Simulation summary

[r2SCAN] Hg2MgTe3 (space group P-3m1): D_calc = 8.012 g/cm^3, average nearest-neighbor distance = 3.007 Å, cell parameter a = 4.288 Å, unit-cell edge length c = 10.52 Å, average nearest-neighbor distance at the 6-coordinate Mg site = 2.982 Å
[r2SCAN] CdWN2 (space group P6_3/mmc): D_calc = 11.89 g/cm^3, average nearest-neighbor distance = 2.198 Å, cell parameter a = 2.963 Å, unit-cell edge length c = 11.91 Å, average nearest-neighbor distance at the 6-coordinate Cd site = 2.428 Å
[r2SCAN] BaMgAu2Zn (space group F222), F222-ordered: D_calc = 8.626 g/cm^3, average nearest-neighbor distance = 2.836 Å, cell parameter a = 6.194 Å, unit-cell edge length b = 12.31 Å, unit-cell edge length c = 18.80 Å
[r2SCAN] CaZr2Pt3 (space group P4/mmm): D_calc = 11.12 g/cm^3, average nearest-neighbor distance = 2.868 Å, cell parameter a = 3.408 Å, unit-cell edge length c = 10.38 Å, average nearest-neighbor distance at the 8-coordinate Zr site = 2.845 Å
[r2SCAN] Sc4NiPt3Cu4Sn4 (space group P-43m), +1% (001) biaxial strain: D_calc = 9.656 g/cm^3, average nearest-neighbor distance = 2.757 Å, shortest center-to-vertex distance in the Sc coordination polyhedron = 2.762 Å, longest Sc bond length in the first coordination shell = 3.314 Å, lattice strain Δd/d_0 of the (001) planes = -1.801 %
[HSE06] ScInSe3 (space group P2/m): D_calc = 4.149 g/cm^3, average nearest-neighbor distance = 2.524 Å, cell parameter a = 6.023 Å, unit-cell edge length b = 4.185 Å, unit-cell edge length c = 12.60 Å, conventional unit cell angle β = 91.35 °
[r2SCAN] Ta2NbW5 (space group Amm2): D_calc = 17.25 g/cm^3, average nearest-neighbor distance = 2.772 Å, cell parameter a = 6.418 Å, unit-cell edge length b = 6.415 Å, unit-cell edge length c = 12.85 Å
[r2SCAN] In2PbZrO6 (space group R3): D_calc = 7.477 g/cm^3, average nearest-neighbor distance = 2.145 Å, cell parameter a = 5.675 Å, unit-cell edge length c = 14.91 Å, average nearest-neighbor distance at the 6-coordinate In site = 2.201 Å
[r2SCAN] Co2Al2Sn (space group P-3m1): D_calc = 6.567 g/cm^3, average nearest-neighbor distance = 2.417 Å, cell parameter a = 4.164 Å, unit-cell edge length c = 4.893 Å, average nearest-neighbor distance at the 6-coordinate Sn site = 2.512 Å
[r²SCAN+D3(BJ)] C2H8ClNOGe (space group P-1): D_calc = 1.839 g/cm^3, average nearest-neighbor distance = 1.314 Å, cell parameter a = 5.759 Å, unit-cell edge length b = 6.469 Å, unit-cell edge length c = 8.869 Å, average nearest-neighbor distance at the 2-coordinate Ge site = 1.510 Å
[HSE06] Ba5Sb2OS (space group P4/mmm): D_calc = 4.954 g/cm^3, average nearest-neighbor distance = 3.058 Å, cell parameter a = 5.154 Å, unit-cell edge length c = 12.34 Å, average nearest-neighbor distance at the 2-coordinate S site = 3.011 Å
[HSE06] Cs2CaSnO4 (space group P-1), P-1-ordered: D_calc = 5.813 g/cm^3, average nearest-neighbor distance = 2.358 Å, cell parameter a = 6.969 Å, unit-cell edge length b = 7.863 Å, unit-cell edge length c = 9.077 Å